{"compound": "W4As3Te2I3", "space_group": "Pm", "method": "PBE+D3(BJ)", "density of states within about 0.4 eV of the Fermi level [states/eV per atom]": 0.482}
{"compound": "tetragonal Mo2NbVO10", "space_group": "P4mm, no. 99", "system": "+3.6% shear strain between [001] and [100]", "method": "DFT (PBE)", "density of states within about 0.4 eV of the Fermi level [states/eV per atom]": 0.250, "spin polarisation near the Fermi level [%]": -10.09, "largest spin moment on one atom [μB]": 0.543, "energy relative to the unstrained cell [meV/atom]": 1.205, "shear stress [GPa]": 0.716}
{"compound": "hexagonal TaScSbP", "space_group": "P-6m2, no. 187", "system": "P-6m2 order with 35% unlike pairs", "method": "RPBE", "density of states within about 0.4 eV of the Fermi level [states/eV per atom]": 0.393}
{"compound": "rhombohedral Co2OS", "space_group": "R-3m, no. 166", "system": "spins alternating (11-20) planes", "method": "DFT (PBEsol)", "density of states within about 0.4 eV of the Fermi level [states/eV per atom]": 1.248, "largest spin moment on one atom [μB]": 0.820, "energy relative to the ferromagnetic start [meV per Co atom]": 24.12}
{"compound": "trigonal Mo3NbSe4Te4", "space_group": "P3m1, no. 156", "method": "r2SCAN+rVV10", "remark": "doubtful", "density of states within about 0.4 eV of the Fermi level [states/eV per atom]": 0.276}
{"compound": "orthorhombic NbWO4", "space_group": "Pmmm, no. 47", "system": "on the lattice of WIrO4", "method": "r2SCAN meta-GGA", "remark": "doubtful: the average over energy may be far from the value at the Fermi level itself, and can even change the other way", "density of states within about 0.4 eV of the Fermi level [states/eV per atom]": 0.613}
{"compound": "Sr2FeOsO6", "space_group": "P4/mmm", "system": "P4/mmm order with 33% unlike pairs", "method": "DFT-LDA", "remark": "doubtful", "density of states within about 0.4 eV of the Fermi level [states/eV per atom]": 0.441, "largest spin moment on one atom [μB]": 3.063}
{"compound": "monoclinic ReMo3S4Te4", "space_group": "Pm, no. 6", "system": "at 1 GPa", "method": "SCAN", "density of states within about 0.4 eV of the Fermi level [states/eV per atom]": 0.309}
{"compound": "rhombohedral Pd9LaMg2", "space_group": "R-3m, no. 166", "method": "LAK", "density of states within about 0.4 eV of the Fermi level [states/eV per atom]": 0.591}
{"compound": "Nb4Ni3P8", "space_group": "P-4m2", "method": "DFT (PBEsol)", "density of states within about 0.4 eV of the Fermi level [states/eV per atom]": 0.417}
{"compound": "rhombohedral ordered W0.5Mo0.5N", "space_group": "R3, no. 146", "system": "-1.2% biaxial strain in the (11-20) plane", "method": "DFT (PBEsol)", "density of states within about 0.4 eV of the Fermi level [states/eV per atom]": 0.436, "energy relative to the unstrained cell [meV/atom]": 7.106, "mean in-plane stress, positive in tension [GPa]": -9.648}
{"compound": "tetragonal Pb3Eu", "space_group": "P4/mmm, no. 123", "method": "DFT (PBEsol)", "density of states within about 0.4 eV of the Fermi level [states/eV per atom]": 1.055, "largest spin moment on one atom [μB]": 6.565}
{"compound": "WMoAl10", "space_group": "P312", "system": "at 4 GPa", "method": "DFT-LDA", "density of states within about 0.4 eV of the Fermi level [states/eV per atom]": 0.175}
{"compound": "monoclinic In6Ag3Cu2Co", "space_group": "P2/m, no. 10", "method": "DFT (PBEsol)", "density of states within about 0.4 eV of the Fermi level [states/eV per atom]": 0.438}
{"compound": "LuB4", "space_group": "P4/mbm", "method": "LAK", "density of states within about 0.4 eV of the Fermi level [states/eV per atom]": 0.098}
{"compound": "HfTaTi2O8", "space_group": "Pmmm", "system": "+1% biaxial strain in the (001) plane, other dimensions held", "method": "r2SCAN meta-GGA", "density of states within about 0.4 eV of the Fermi level [states/eV per atom]": 0.362, "spin polarisation near the Fermi level [%]": 57.67, "largest spin moment on one atom [μB]": 0.497, "energy relative to the unstrained cell [meV/atom]": 3.960, "mean in-plane stress, positive in tension [GPa]": 5.923}
{"compound": "NiSi", "space_group": "Pnma", "system": "on the lattice of PtSi", "method": "DFT-LDA", "density of states within about 0.4 eV of the Fermi level [states/eV per atom]": 0.384}
{"compound": "trigonal ReMoW2S8", "space_group": "P3m1, no. 156", "method": "r2SCAN+rVV10", "density of states within about 0.4 eV of the Fermi level [states/eV per atom]": 0.237}
{"compound": "MnFe2Ni9", "space_group": "P-3m1", "system": "-1.5% biaxial strain in the (0001) plane", "method": "DFT (PBE)", "density of states within about 0.4 eV of the Fermi level [states/eV per atom]": 0.804, "spin polarisation near the Fermi level [%]": -33.03, "largest spin moment on one atom [μB]": 3.065}
{"compound": "orthorhombic W7HfN8", "space_group": "Cmmm, no. 65", "method": "r2SCAN meta-GGA", "density of states within about 0.4 eV of the Fermi level [states/eV per atom]": 0.470}
{"compound": "monoclinic PdMgTe4", "space_group": "P21/c, no. 14", "system": "+1% biaxial strain in the (010) plane", "method": "r2SCAN meta-GGA", "density of states within about 0.4 eV of the Fermi level [states/eV per atom]": 0.430}
{"compound": "Ruddlesden–Popper Co2Sr3O5Cl2", "system": "+2% biaxial strain in the (001) plane", "method": "DFT (PBEsol)", "density of states within about 0.4 eV of the Fermi level [states/eV per atom]": 0.577, "spin polarisation near the Fermi level [%]": -68.85, "mean in-plane stress, positive in tension [GPa]": 2.512}
{"compound": "Li3V3S5Se", "space_group": "Cm", "system": "-0.75% biaxial strain in the (001) plane", "method": "DFT (PBEsol)", "density of states within about 0.4 eV of the Fermi level [states/eV per atom]": 0.462, "energy relative to the unstrained cell [meV/atom]": 0.881, "mean in-plane stress, positive in tension [GPa]": -1.206}
{"compound": "monoclinic FeMnP2", "space_group": "Cc, no. 9", "method": "r2SCAN meta-GGA", "density of states within about 0.4 eV of the Fermi level [states/eV per atom]": 0.484, "spin polarisation near the Fermi level [%]": -50.78, "largest spin moment on one atom [μB]": 1.702}